When the (0 0 1) facet of ScIrO4 (scandium iridium oxide) (P21/c) (d_slab = 10.6 Å) is calculated with DFT-PBEsol, the surface energy is 1.3 J/m².